DFT results

According to r²SCAN, orthorhombic W-Ta-Pt-Ag compound W₃Ta₃PtAg [Pmmm, #47] has a crystallographic density Dx of 17.47 g/cm³, a mean nearest-neighbour distance of 2.772 Å, an a-axis lattice constant of 3.435 Å, a cell length b of 4.416 Å, a lattice constant c of 8.757 Å and a mean distance between the tantalum site and the 12 closest atoms of 2.900 Å.

At the GLLB-SC level, Cd3ZnSe4 [P3m1] (+3% shear strain between [11-20] and [1-100]) shows an electron effective mass m* of 0.10 m₀.